Y2Zn3Si (Pmc2_1, no. 26), (112)-oriented surface by RPBE (remark: on the second side of (112), next to Si, Y and Zn) -> activation barrier Ea for dissociating gaseous N2 on the surface, calculated with the RPBE functional 0.52 eV, dissociative chemisorption energy of N2 with fragments on neighbouring sites at the RPBE level -1.08 eV
Ti3B4 (Immm, no. 71), (001)-oriented surface by RPBE (remark: on (001), nearest to Ti) -> activation barrier Ea for dissociating gaseous N2 on the surface, calculated with the RPBE functional 0.02 eV
hexagonal MnNiGa, (0001)-oriented surface by RPBE (remark: on (0001), next to Mn and Ni) -> activation barrier Ea for dissociating gaseous N2 on the surface, calculated with the RPBE functional 2.54 eV, transition-state energy ETS for dissociative adsorption of N2 with the RPBE functional 2.54 eV
Fe3Co4Ge (Im-3m, no. 229), (110)-oriented surface by RPBE (remark: on the FeCo side of (110), next to Co and Fe) -> activation barrier Ea for dissociating gaseous N2 on the surface, calculated with the RPBE functional 1.37 eV, RPBE activation energy for N2* dissociation 1.52 eV, transition-state energy ETS for dissociative adsorption of N2 with the RPBE functional 1.373 eV, dissociative chemisorption energy of N2 with fragments on neighbouring sites at the RPBE level -0.79 eV
ScZr2Ni (Cmcm, no. 63), (010)-oriented surface by RPBE (remark: on (010), with the saddle 2.16 eV below the gas) -> activation barrier Ea for dissociating gaseous N2 on the surface, calculated with the RPBE functional 0.00 eV
Hf3Zn11 (Cmmm, no. 65), (010)-oriented surface by RPBE (remark: on (010), next to Hf and Zn) -> activation barrier Ea for dissociating gaseous N2 on the surface, calculated with the RPBE functional 2.04 eV, dissociative chemisorption energy of N2 with fragments on neighbouring sites at the RPBE level -0.68 eV
La2AgSi3 (Fmmm, no. 69), (111)-oriented surface by RPBE (remark: on (111), next to La and Si) -> activation barrier Ea for dissociating gaseous N2 on the surface, calculated with the RPBE functional 0.93 eV
MnGaGe (P4/nmm), (001) surface by RPBE (remark: on (001), next to Ga and Ge) -> activation barrier Ea for dissociating gaseous N2 on the surface, calculated with the RPBE functional 4.03 eV, transition-state energy ETS for dissociative adsorption of N2 with the RPBE functional 4.03 eV
Zr2NiGa3 (Cm), (20-1) surface by RPBE (remark: on the first side of (20−1), next to Ga, Ni and Zr) -> activation barrier Ea for dissociating gaseous N2 on the surface, calculated with the RPBE functional 0.46 eV, RPBE activation energy for N2* dissociation 0.92 eV, transition-state energy ETS for dissociative adsorption of N2 with the RPBE functional 0.46 eV, dissociative chemisorption energy of N2 with fragments on neighbouring sites at the RPBE level -0.71 eV
Ru5ZnSi4 (P4/mmm, no. 123), (001)-oriented surface by RPBE (remark: on the Ru side of (001), next to Ru) -> activation barrier Ea for dissociating gaseous N2 on the surface, calculated with the RPBE functional 1.14 eV, RPBE activation energy for N2* dissociation 1.97 eV, transition-state energy ETS for dissociative adsorption of N2 with the RPBE functional 1.144 eV, dissociative chemisorption energy of N2 with fragments on neighbouring sites at the RPBE level 0.57 eV
MgPdIn3 (P2_1/c, no. 14), (100)-oriented surface by RPBE (remark: on the second side of (100), next to In and Mg) -> activation barrier Ea for dissociating gaseous N2 on the surface, calculated with the RPBE functional 3.84 eV, dissociative chemisorption energy of N2 with fragments on neighbouring sites at the RPBE level 2.55 eV, transition-state energy ETS for dissociative adsorption of N2 with the RPBE functional 3.838 eV
Zr3InN (Pm-3m, no. 221), (100)-oriented surface by RPBE (remark: on the Zr2N side of (100), with the saddle 1.95 eV below the gas) -> activation barrier Ea for dissociating gaseous N2 on the surface, calculated with the RPBE functional 0.00 eV
TiNi4As2 (P42/mnm), (211) surface by RPBE (remark: on (211), nearest to Ni) -> activation barrier Ea for dissociating gaseous N2 on the surface, calculated with the RPBE functional 1.56 eV, RPBE activation energy for N2* dissociation 2.00 eV, transition-state energy ETS for dissociative adsorption of N2 with the RPBE functional 1.56 eV
MnRu4Ga3 (Im-3m, no. 229), (110)-oriented surface by RPBE (remark: on the MnRu2Ga side of (110), next to Mn and Ru) -> activation barrier Ea for dissociating gaseous N2 on the surface, calculated with the RPBE functional 1.51 eV, RPBE activation energy for N2* dissociation 2.05 eV, transition-state energy ETS for dissociative adsorption of N2 with the RPBE functional 1.505 eV, dissociative chemisorption energy of N2 with fragments on neighbouring sites at the RPBE level -1.19 eV
Cr2GaC (P6_3/mmc, no. 194), (10-10)-oriented surface by RPBE (remark: on (10−10), next to Cr and Ga) -> activation barrier Ea for dissociating gaseous N2 on the surface, calculated with the RPBE functional 1.62 eV, RPBE activation energy for N2* dissociation 1.98 eV, transition-state energy ETS for dissociative adsorption of N2 with the RPBE functional 1.615 eV, dissociative chemisorption energy of N2 with fragments on neighbouring sites at the RPBE level 0.61 eV
FeTa2O6 (P4_2/mnm, no. 136), (100)-oriented surface by RPBE (remark: on (100), next to Fe) -> activation barrier Ea for dissociating gaseous N2 on the surface, calculated with the RPBE functional 5.35 eV, transition-state energy ETS for dissociative adsorption of N2 with the RPBE functional 5.354 eV
ScTi2N2 (R-3m, no. 166), (01-15)-oriented surface by RPBE (remark: on (01−15), with the saddle 1.73 eV below the gas) -> activation barrier Ea for dissociating gaseous N2 on the surface, calculated with the RPBE functional 0.00 eV
FeB-type ZrSi, (210)-oriented surface by RPBE (remark: on (210), nearest to Si) -> activation barrier Ea for dissociating gaseous N2 on the surface, calculated with the RPBE functional 0.88 eV, RPBE activation energy for N2* dissociation 1.22 eV, transition-state energy ETS for dissociative adsorption of N2 with the RPBE functional 0.88 eV
Mn24Ni5 (C2, no. 5), (001)-oriented surface by RPBE (remark: on (001), next to Mn) -> activation barrier Ea for dissociating gaseous N2 on the surface, calculated with the RPBE functional 0.31 eV, dissociative chemisorption energy of N2 with fragments on neighbouring sites at the RPBE level -2.15 eV
Fe5Co (Cmmm, no. 65), (010)-oriented surface by RPBE (remark: on the Fe side of (010), next to Fe) -> activation barrier Ea for dissociating gaseous N2 on the surface, calculated with the RPBE functional 0.89 eV, RPBE activation energy for N2* dissociation 1.26 eV, transition-state energy ETS for dissociative adsorption of N2 with the RPBE functional 0.89 eV, dissociative chemisorption energy of N2 with fragments on neighbouring sites at the RPBE level -0.26 eV
ordered Hf1.5Ti0.5N (Amm2, no. 38), (001)-oriented surface by RPBE (remark: on the Ti side of (001)) -> activation barrier Ea for dissociating gaseous N2 on the surface, calculated with the RPBE functional 0.00 eV
Na2AgIn3 (Cm, no. 8), (10-1)-oriented surface by RPBE (remark: on the second side of (10−1), next to Ag, In and Na) -> activation barrier Ea for dissociating gaseous N2 on the surface, calculated with the RPBE functional 4.12 eV, RPBE activation energy for N2* dissociation 4.19 eV, transition-state energy ETS for dissociative adsorption of N2 with the RPBE functional 4.122 eV
Ac4Ir2Cl (R-3m, no. 166), (0001)-oriented surface by RPBE (remark: on (0001), next to Ac and Ir) -> activation barrier Ea for dissociating gaseous N2 on the surface, calculated with the RPBE functional 2.02 eV, dissociative chemisorption energy of N2 with fragments on neighbouring sites at the RPBE level 0.61 eV, transition-state energy ETS for dissociative adsorption of N2 with the RPBE functional 2.022 eV
Mn4FeGa (C2/m, no. 12), (001)-oriented surface by RPBE (remark: on the Mn side of (001), next to Fe and Mn) -> activation barrier Ea for dissociating gaseous N2 on the surface, calculated with the RPBE functional 0.63 eV, dissociative chemisorption energy of N2 with fragments on neighbouring sites at the RPBE level -2.21 eV
Co5Al6 (Immm, no. 71), (100)-oriented surface by RPBE (remark: on (100), next to Al and Co) -> activation barrier Ea for dissociating gaseous N2 on the surface, calculated with the RPBE functional 1.37 eV, RPBE activation energy for N2* dissociation 2.11 eV, transition-state energy ETS for dissociative adsorption of N2 with the RPBE functional 1.366 eV, dissociative chemisorption energy of N2 with fragments on neighbouring sites at the RPBE level -0.29 eV
Zr4GaN2 (P6_3/mmc, no. 194), (0001)-oriented surface by RPBE (remark: on (0001), nearest to Zr) -> activation barrier Ea for dissociating gaseous N2 on the surface, calculated with the RPBE functional 0.01 eV
ScHf3Si4 (Pmm2, no. 25), (100)-oriented surface by RPBE (remark: on the HfSi side of (100), with the saddle 1.76 eV below the gas) -> activation barrier Ea for dissociating gaseous N2 on the surface, calculated with the RPBE functional 0.00 eV
Cu (Fm-3m), (111) surface by RPBE (remark: on (111)) -> activation barrier Ea for dissociating gaseous N2 on the surface, calculated with the RPBE functional 4.66 eV, dissociative chemisorption energy of N2 with fragments on neighbouring sites at the RPBE level 4.50 eV, transition-state energy ETS for dissociative adsorption of N2 with the RPBE functional 4.659 eV
Sc12ZrAl3 (P4/mmm, no. 123), (114)-oriented surface by RPBE (remark: on (114), with the saddle 2.82 eV below the gas) -> activation barrier Ea for dissociating gaseous N2 on the surface, calculated with the RPBE functional 0.00 eV
Tl5CeS4 (C2/m), (100) surface by RPBE (remark: on (100), next to Ce and S) -> activation barrier Ea for dissociating gaseous N2 on the surface, calculated with the RPBE functional 5.58 eV, dissociative chemisorption energy of N2 with fragments on neighbouring sites at the RPBE level 3.65 eV, transition-state energy ETS for dissociative adsorption of N2 with the RPBE functional 5.577 eV
tau1-Fe3Al3Si2, (10-1)-oriented surface by RPBE (remark: on (10−1), next to Al, Fe and Si) -> activation barrier Ea for dissociating gaseous N2 on the surface, calculated with the RPBE functional 1.02 eV, RPBE activation energy for N2* dissociation 1.89 eV, transition-state energy ETS for dissociative adsorption of N2 with the RPBE functional 1.02 eV
La2Rh2Au (Cmmm, no. 65), (111)-oriented surface by RPBE (remark: on (111), next to La and Rh) -> activation barrier Ea for dissociating gaseous N2 on the surface, calculated with the RPBE functional 1.89 eV, transition-state energy ETS for dissociative adsorption of N2 with the RPBE functional 1.885 eV, dissociative chemisorption energy of N2 with fragments on neighbouring sites at the RPBE level 0.60 eV